First-principles data

Compound & Space group & System & Method & Result \\
\hline
zirconium silicate & I$\bar{4}$m2 & (100) face, 9.3 Å thick film & r²SCAN & EA 2.35 eV \\
ordered GaSe$_{0.5}$S$_{0.5}$ & Cm & nanosheet, number of layers: 4 & PBE+D3(BJ) & hole effective mass (harmonic mean over directions) 4.324 m0 \\
orthorhombic ZnSiN2 & Pna21 & (100) surface, 5.2 Å film & LDA & valence band maximum below the vacuum level 5.66 eV \\
InGaNAs & R3m & (11$\bar{2}$0) face, 5.7 Å thick film & GGA-PBE & calculated min. direct gap 0.616 eV \\
PtAu$_5$ & C2/m & (100) face, 21.2 Å thick film & GGA-PBE & surface energy per unit area 0.78 J m-2 \\
ZrTa4C5 & C2/m & (100) surface, 4.6 Å film & PET-MAD-S 1.6 (machine-learned potential) & surface energy per unit area 3.90 J m-2 \\
ordered CaSe$_{0.5}$Te$_{0.5}$ & R3m & (11$\bar{2}$0) face, 7.1 Å thick film & WC & EA 2.64 eV \\
HfSSe & Cm & nanosheet, 1L & GGA-PBE & hole effective mass (harmonic mean over directions) 0.215 m0 \\